[DFT-HSE06] zinc-blende Si₀.₅Ge₀.₅, V(Si)–V(Ge) pair, an ordered alloy, charge -2, spin 1, about Cs symmetry, nucleus: Si with 4 Ge at 2.40 to 2.42 Å, 8.06 Å from the atom with the most spin, mean of 2 alike (remark: the isotropic part lacks core polarization): ²⁹Si isotropic hyperfine coupling constant = -6.34 MHz, ²⁹Si anisotropic HFCC A_aniso (A∥ = A_iso + 2A_aniso) = -1.06 MHz
[DD-PBE0 on HSE06 geometries] diamond cubic silicon, Zn(Si)–B(Si) pair, charge 0, spin 1/2, about Cs symmetry, nucleus: Si with 4 Si at 2.36 to 2.37 Å, 3.81 Å from the atom with the most spin, mean of 2 alike, the higher in isotropic coupling's size of 2 such (remark: the ground state is unsure; probably depends on the cell's size; the isotropic part lacks core polarization): ²⁹Si isotropic hyperfine coupling constant = -7.67 MHz, ²⁹Si anisotropic HFCC A_aniso (A∥ = A_iso + 2A_aniso) = -4.02 MHz
[PBEsol on HSE06 geometries] alpha-quartz silica (No. 154), Mg(Si)–C(O) pair, charge 0, spin 1, about C1 symmetry, nucleus: Si with 4 O at 1.59 to 1.69 Å, 2.75 Å from the atom with the most spin (remark: the ground state is unsure; the isotropic part lacks core polarization): ²⁹Si isotropic hyperfine coupling constant = -28.1 MHz, ²⁹Si anisotropic HFCC A_aniso (A∥ = A_iso + 2A_aniso) = -1.95 MHz
[DFT-HSE06] 4H-silicon carbide, B(Si)–B(C) pair, 4H polytype, charge -1, spin 1/2, on the hexagonal site of Si and the quasi-cubic site of C, about Cs symmetry, nucleus: Si with 3 C at 1.89 to 1.91 Å and 1 B at 1.94 Å, 1.94 Å from the atom with the most spin (remark: the isotropic part lacks core polarization): ²⁹Si isotropic hyperfine coupling constant = 14.2 MHz, ²⁹Si anisotropic HFCC A_aniso (A∥ = A_iso + 2A_aniso) = -0.93 MHz
[PBEsol on HSE06 geometries] beta-silicon nitride, Pt(Si) center, charge -1, spin 1/2, about C1 symmetry, nucleus: Si with 4 N at 1.65 to 1.75 Å, 3.09 Å from the atom with the most spin (remark: the isotropic part lacks core polarization): ²⁹Si isotropic hyperfine coupling constant = -5.54 MHz, ²⁹Si anisotropic HFCC A_aniso (A∥ = A_iso + 2A_aniso) = -0.69 MHz
[DFT-HSE06] disilicon dinitride oxide (No. 36), Hᵢ–O(N) pair, charge -1, spin 1/2, about C1 symmetry, nucleus: Si with 1 H at 1.47 Å, 1 O at 1.66 Å, 2 N at 1.80 to 1.81 Å and 1 Si at 2.48 Å, 2.48 Å from the atom with the most spin (remark: this charge is never the stable one; the isotropic part lacks core polarization): ²⁹Si isotropic hyperfine coupling constant = 3.42 MHz, ²⁹Si anisotropic HFCC A_aniso (A∥ = A_iso + 2A_aniso) = -15.5 MHz